First-principles data

When SnZr6Te (space group Pm-3) is calculated with r²SCAN, the elastic constant C11 is 209 GPa, the elastic constant C12 is 56.6 GPa and the elastic constant C44 is 21.3 GPa.
We ran r²SCAN+rVV10 on NH4InI3 (space group Pmm2) and found that its density of states at the Fermi level with spin-orbit coupling is 0.11 per eV per atom.